r2SCAN predicts that Sc2CuAl3 (R-3m) has a calculated band gap of 0.00 eV. optB86b-vdW predicts that BrTb (R$\bar{3}$m, No. 166) has a heat of formation of -1.24 eV per atom.